First-principles data

r2SCAN with HSE06 band edges predicts that Ru3Tl in contact with a-Al2O3 (remark: a learned potential made the glass; doubtful) has an E_F − E_v at the interface of 4.224 eV.